First-principles data

We ran r²SCAN on Tl2SrO4 (No. 62) and found that its net magnetic moment μ is 0.00 μB per atom.
When Zr2TaSi2 (No. 65) is calculated with r²SCAN, the volume per atom is 17.5 A^3/atom.